Simulation summary

AlV2B6 (R3m) / r2SCAN / computed band gap: 0.00 eV